Calculated properties

- Cs2NaBr3 in P-3m1, (11-20) facet, 7.1-Å-thick slab: DFT (PBEsol) surface energy per unit area 0.16 J/m²
- SiO2 in C2221, (110) facet, 4.4-Å-thick slab: rigid-ion Morse (force field) surface energy per unit area 1.31 J/m²; vs observed: SiO2 (amorphous): mean surface energy 0.259 J/m² (296 K, heat of solution)
- orthorhombic NiGe in Pnma, (001) facet, 8.6-Å-thick slab: optB88-vdW (remark: doubtful: it includes the strain energy of another functional's geometry) surface energy per unit area 1.51 J/m²
- NiCo2SiGe in P3m1, (11-20) facet, 7.6-Å-thick slab: DFT (PBEsol) surface energy per unit area 2.00 J/m²
- GaAlPSb in R3m, (11-20) surface, 4.1 Å film: DFT (PBE) surface energy per unit area 0.42 J/m²
- CsCl-type HfCo, (110) facet, 13.2-Å-thick slab: PET-OMat-S (machine-learned potential) (remark: not the ground state) surface energy per unit area 1.52 J/m²
- MoReS2Te2 in Imm2, (110) surface, 15.0 Å film: RPBE (remark: doubtful: it includes the strain energy of another functional's geometry) surface energy per unit area 0.29 J/m²
- CuInSSe in Cc, (010) surface, 12.2 Å film: MACE-MPA-0+D3(BJ) (machine-learned potential) surface energy per unit area 0.61 J/m²
- Cu2ZnPbS4 in I-4, (100) facet, 13.9-Å-thick slab: r2SCAN meta-GGA (remark: doubtful: it includes the strain energy of another functional's geometry) surface energy per unit area 0.77 J/m²
- M'-YTaO4 in P2/c, (010) surface, 5.4 Å film: DFT (PBE) (remark: doubtful: it includes the strain energy of another functional's geometry) surface energy per unit area 0.58 J/m²
- VO2(R), (001) facet, 5.7-Å-thick slab: DFT (PBE) surface energy per unit area 0.97 J/m²
- BiSb3S2Te4 in Cm, (010) facet, 6.3-Å-thick slab: DFT (PBE) surface energy per unit area 0.28 J/m²
- zinc-blende NbN in F-43m, (110) surface, 11.8 Å film: DFT (PBEsol) (remark: doubtful: it includes the strain energy of another functional's geometry) surface energy per unit area 0.88 J/m²
- BiSb3Se2Te4 in Cm, (010) surface, 6.3 Å film: DFT-LDA (remark: doubtful: it includes the strain energy of another functional's geometry) surface energy per unit area 0.42 J/m²
- CrWB2 in Amm2, (010) facet, 7.6-Å-thick slab: rVV10 (remark: doubtful: it includes the strain energy of another functional's geometry) surface energy per unit area 4.01 J/m²
- ferruccite (NaBF4), (001) facet, 3.5-Å-thick slab: PBE+D3(BJ) (remark: doubtful: it includes the strain energy of another functional's geometry) surface energy per unit area 0.22 J/m²
- TiAg in P4/nmm, (110) facet, 6.0-Å-thick slab: EAM (force field) surface energy per unit area 1.18 J/m²
- rock-salt NaF in Fm-3m, (001) surface, 11.3 Å film: r²SCAN+D3(BJ) (remark: doubtful: it includes the strain energy of another functional's geometry) surface energy per unit area 0.53 J/m²
- NbTe4 in P4/mcc, (110) surface, 18.4 Å film: PET-MAD-S 1.6 (machine-learned potential) surface energy per unit area 0.07 J/m²
- YAlO3 in R-3c, (11-20) surface, 10.5 Å film: DFT (PBE) (remark: doubtful: it includes the strain energy of another functional's geometry) surface energy per unit area 1.19 J/m²
- FePd in R-3m, (10-10) facet, 5.5-Å-thick slab: DFT (PBE) surface energy per unit area 1.62 J/m²
- Si2CGe in P3m1, (11-20) facet, 8.6-Å-thick slab: DFT (PBE) (remark: doubtful: it includes the strain energy of another functional's geometry) surface energy per unit area 0.15 J/m²
- Zn6SeTe5 in C2, (100) facet, 6.4-Å-thick slab: DFT (PBEsol) surface energy per unit area 0.36 J/m²
- MgCdZn2O4 in Amm2, (010) facet, 3.9-Å-thick slab: r²SCAN+rVV10 (remark: doubtful: it includes the strain energy of another functional's geometry) surface energy per unit area 2.96 J/m²
- TiB in Pnma, (001) facet, 4.5-Å-thick slab: DFT (PBE) (remark: doubtful: it includes the strain energy of another functional's geometry) surface energy per unit area 3.04 J/m²
- hexagonal close-packed Tl, (0001) facet, 13.9-Å-thick slab: DFT (PBE) surface energy per unit area 0.29 J/m²; vs observed: Tl (phase not stated): mean surface energy 0.562 J/m² (545 K, in vacuum or argon)
- AlCu in R-3m, (10-10) facet, 4.0-Å-thick slab: PET-MAD-S 1.6 (machine-learned potential) surface energy per unit area 1.30 J/m²
- Ba2Bi2O2Se3 in C2/m, (010) facet, 8.3-Å-thick slab: DFT (PBE) (remark: doubtful: it includes the strain energy of another functional's geometry) surface energy per unit area 0.50 J/m²
- L12 Fe3Ge, (111) facet, 8.4-Å-thick slab: DFT-LDA (remark: doubtful: it includes the strain energy of another functional's geometry) surface energy per unit area 2.06 J/m²
- In3AsSb2 in P3m1, (11-20) surface, 6.8 Å film: DFT (PBEsol) surface energy per unit area 0.47 J/m²
- CaO, (110) facet, 13.3-Å-thick slab: PBE+D4 (remark: doubtful: it includes the strain energy of another functional's geometry) surface energy per unit area 1.69 J/m²; vs observed: CaO (Fm-3m): mean surface energy 1.31 J/m² (heat of solution)
- BaClBr in P4/nmm, (100) surface, 9.9 Å film: PET-OMAD-S (machine-learned potential) surface energy per unit area 0.21 J/m²